Task: estimate the GGA-PBEsol result for the band of the bend of OH bonded to Hf and Si (mixed with the Si-O stretch of OH bonded to Si; bend of OH bonded to Si; 2 modes per cell) at the reacting site before the step Hf-O-H* + Zr(NMe2)4 → Hf-O-Zr(NMe2)3* + HNMe2 (earlier: HfCl4 binds at O-H and loses Cl as HCl, then H2O replaces the grafted group's Cl with OH, releasing HCl (three times)) on (101) surface of α-cristobalite SiO₂ with 4.9 Q³ silanols/nm² (1.6 nm² cell) (remark: not checked against measurements).
Answer: out-of-plane IR intensity per cell 210 km/mol